## F6LiSiTl (#149)
HSE06 results
theoretical band gap: 6.3 eV

## F6H6O2Zr (#15)
HSE06 results
theoretical band gap: 8.7 eV

## Sc4Pd2AgGa (R-3m)
r2SCAN results
theoretical band gap: 0.0 eV

## MgNZr2 (#166)
r2SCAN results
theoretical band gap: 0.0 eV

## Na4P2Se6 (#64)
r2SCAN+rVV10 results
theoretical band gap: 2.3 eV

## EuCuP2O7 (P-1)
r2SCAN+U results
theoretical band gap: 0.0 eV

## CaCoIr (#74)
HSE06 results
theoretical band gap: 0.0 eV

## C12H11Cl2N3Zn (P-1)
HSE06 results
theoretical band gap: 2.0 eV